Calculated properties

Gd0.5Er0.5VO4 in I41/amd, disordered solid solution by r2SCAN => mean abs. μ_spin in Gd spheres (excl. Er 4f moments) 6.87 μB